tetragonal CaPt₂Ga₇ [No. 139]
functional: r²SCAN
crystal density: 8.35 g cm⁻³
energy relative to competing phases: 57 meV atom⁻¹
cohesive energy per atom: 3.87 eV/atom
total DOS at the Fermi energy: 0.29 per eV per atom

orthorhombic ZrZnGa [No. 65]
functional: GGA-PBEsol
ρ(300 K): 26.1 micro-ohm cm

tetragonal Au₂Be₂Pb [No. 139]
functional: r²SCAN
net magnetization: 0.00 μB/atom

SiHBr [C2/m]
functional: r2SCAN+D4
calculated E_g (direct): 2.59 eV

monoclinic NbO₂(OCN) [No. 4]
functional: rev-vdW-DF2
cell volume per atom: 15.0 Å3/atom

cubic Zr₃Bi [No. 223]
functional: r2SCAN+rVV10
formation energy: -0.29 eV/atom

LaBi2O4Cl [R-3m]
functional: r²SCAN
net magnetization: 0.00 μB/atom

rhombohedral ordered Rb₀.₅Na₀.₅TaO₃ [No. 160]
functional: r²SCAN
cell volume per atom: 12.8 Å3/atom